| formula | space group | functional | result |
|---|---|---|---|
| LaZnSb₂(001) | P2₁/c | r2SCAN+rVV10 | surface energy per unit area 0.70 J/m^2 |
| Ni₂GeSi | P2₁/m | r2SCAN | RMS Fermi velocity v_F,rms 7.08 10⁵ m/s; plasma energy along the a direction 5.54 eV; plasma frequency along the b axis 5.52 eV; plasma frequency along the c axis 4.74 eV |
| Ga₆GeAs₄Se₅ | C2 | HSE06 | theoretical bandgap energy 1.49 eV |
| Li₄MgZr₁₅N₂₀ | Pm | r2SCAN | atomic volume 11.6 Å³/atom |